Computed values

Compound	Case	Theory	Remark	Lower bound on log10(r_uptake on Cu(111) / r_uptake on SiO2) at 150 °C	Lower bound on log10(r_uptake on Cu(111) / r_uptake on SiO2) at 250 °C	Lower bound on log10(r_uptake on Cu(111) / r_uptake on SiO2) at 350 °C	Upper limit of log10 of the uptake rate on Cu(111) over that on SiO2 at 150 °C	Upper limit of log10 of the uptake rate on Cu(111) over that on SiO2 at 250 °C	Upper limit of log10 of the uptake rate on Cu(111) over that on SiO2 at 350 °C
bare copper(111) versus amorphous SiO2, OH coverage 4.1 nm⁻²	initial uptake of HfCl4 after the inhibitor bis(dimethylamino)dimethylsilane (100 Pa; a layer with a one-molecule gap in each cell wherever it stays), precursor supplied at 10 Pa	transition-state theory on optB88-vdW//r²SCAN+rVV10 (no better than guessing on published processes)	r2SCAN+rVV10 missed its lab check on sticking probabilities; first steps on ideal surfaces, not a film's selectivity; one patch of a glass that a learned potential made; the limits are for a further step that takes 1 s or no time; the slab has a lower form; this approach missed its lab check on selectivity; uptake on SiO2 may be too high	-8.0	-9.1	-9.6	0.1	0.5	1.0